{"formula": "TiS2", "case": "isolated sheet, +3% equibiaxial in-plane strain", "xc": "SevenNet-l3i5 (machine-learned potential)", "remark": "without LO-TO splitting", "top optical phonon [cm-1]": 366}